Calculated properties

Task: estimate the ωB97M-V//ωB97X-D3(BJ) result for the gas-phase ligand-exchange reaction RhH(CO)$_4$ + Ga(CH$_3$)$_3$ → Rh(CH$_3$)(CO)$_4$ + GaH(CH$_3$)$_2$.
Answer: Eckart tunnelling correction κ for the highest-energy TS at 100 °C 1, Eckart tunnelling correction κ for the highest-energy TS at 200 °C 1, Eckart tunnelling correction κ for the highest-energy TS at 300 °C 1 and Eckart tunnelling correction κ for the highest-energy TS at 400 °C 1

Q: What does ωB97M-V//ωB97X-D3(BJ) give for the gas-phase abstraction Ir(acac)3 + OH → Ir(CH3C(O)CHC(CH2)O)(acac)2 + H2O (acac: acetylacetonate)?
A: The Eckart tunnelling correction κ for the highest-energy TS at 100 °C is 1, the Eckart tunnelling correction κ for the highest-energy TS at 200 °C is 1, the Eckart tunnelling correction κ for the highest-energy TS at 300 °C is 1 and the Eckart tunnelling correction κ for the highest-energy TS at 400 °C is 1.

Task: estimate the ωB97M-V//ωB97X-D3(BJ) result for the gas-phase abstraction Ru(acac)3 + H → Ru(CH3C(O)CHC(CH2)O)(acac)2 + H2 (acac: acetylacetonate).
Answer: Eckart tunnelling correction κ for the highest-energy TS at 100 °C 4.7, Eckart tunnelling correction κ for the highest-energy TS at 200 °C 2.5, Eckart tunnelling correction κ for the highest-energy TS at 300 °C 1.9 and Eckart tunnelling correction κ for the highest-energy TS at 400 °C 1.6

Task: estimate the ωB97M-V//ωB97X-D3(BJ) result for the gas-phase protolysis Cu(P(CH3)3)Cp + HI → Cu(P(CH3)3)I + CpH.
Answer: Eckart tunnelling correction κ for the highest-energy TS at 100 °C 1, Eckart tunnelling correction κ for the highest-energy TS at 200 °C 1, Eckart tunnelling correction κ for the highest-energy TS at 300 °C 1 and Eckart tunnelling correction κ for the highest-energy TS at 400 °C 1

Task: estimate the ωB97M-V//ωB97X-D3(BJ) result for the gas-phase protolysis Rh(EtCp)(cod) + HI → Rh(cod)I + EtCpH (EtCpH: 1-ethylcyclopentadiene, cod: 1,5-cyclooctadiene).
Answer: Eckart tunnelling correction κ for the highest-energy TS at 100 °C 1, Eckart tunnelling correction κ for the highest-energy TS at 200 °C 1, Eckart tunnelling correction κ for the highest-energy TS at 300 °C 1 and Eckart tunnelling correction κ for the highest-energy TS at 400 °C 1

Task: estimate the ωB97M-V//ωB97X-D3(BJ) result for the gas-phase ligand-exchange reaction ReF$_6$ + SiH$_2$Cl$_2$ → ReClF$_5$ + SiH$_2$ClF.
Answer: Eckart tunnelling correction κ for the highest-energy TS at 100 °C 1, Eckart tunnelling correction κ for the highest-energy TS at 200 °C 1, Eckart tunnelling correction κ for the highest-energy TS at 300 °C 1 and Eckart tunnelling correction κ for the highest-energy TS at 400 °C 1

Q: What does ωB97M-V//ωB97X-D3(BJ) give for the gas-phase abstraction Mo(PhMe)2 + OH → Mo(cyclo[C(CH2)CHCHCHCHCH])(PhMe) + H2O?
A: The Eckart tunnelling correction κ for the highest-energy TS at 100 °C is 1, the Eckart tunnelling correction κ for the highest-energy TS at 200 °C is 1, the Eckart tunnelling correction κ for the highest-energy TS at 300 °C is 1 and the Eckart tunnelling correction κ for the highest-energy TS at 400 °C is 1.

Task: estimate the ωB97M-V//ωB97X-D3(BJ) result for the gas-phase protolysis Pt(CH3)2(NH2)Cp + NH3 → Pt(CH3)(NH2)2Cp + CH4.
Answer: Eckart tunnelling correction κ for the highest-energy TS at 100 °C 5.1, Eckart tunnelling correction κ for the highest-energy TS at 200 °C 2.4, Eckart tunnelling correction κ for the highest-energy TS at 300 °C 1.8 and Eckart tunnelling correction κ for the highest-energy TS at 400 °C 1.5